At the r2SCAN level, PdSi on diamond(111) shows an energy per unit interface area of 3.28 J/m2.

According to r2SCAN, AlN(0001) with a NbRh overlayer has an energy per unit interface area of 1.93 J/m2.

At the r2SCAN level, diamond(110) with a ZrVSi overlayer shows an energy per unit interface area of 3.22 J/m2.

According to r2SCAN, β-Ga2O3(001) with a HfH2 overlayer has an energy per unit interface area of -1.99 J/m2.

At the r2SCAN level, β-Ga2O3(-201) with a HfNi2Ga overlayer shows an energy per unit interface area of -0.58 J/m2.

According to r2SCAN, β-Ga2O3(001) with an YH2 overlayer has an energy per unit interface area of -4.31 J/m2.

At the r2SCAN level, InAlP2(001) with an YB2 overlayer shows an energy per unit interface area of 0.09 J/m2.

According to r2SCAN, GaN(0001) with a V overlayer has an energy per unit interface area of -0.62 J/m2.